mBJ gives ordered Ge0.75Si0.25O2 (Pmmm, No. 47) a calculated largest gap near E_F of 4.204 eV and a calculated E_LUMO − E_HOMO of 4.204 eV.
MS2 predicts that Ag2InGaO4 (silver indium gallium oxide) (P2/m, No. 10) has a calculated largest gap near E_F of 0.345 eV and a calculated E_LUMO − E_HOMO of 0.345 eV.